{"compound": "stannite-type Cu2CdSiTe4", "method": "r²SCAN", "enthalpy of formation [eV atom⁻¹]": -0.23}
{"compound": "tetragonal AgInI4", "space_group": "I-4", "method": "r²SCAN", "hole effective mass mh* harmonically averaged over directions [mₑ]": 0.950}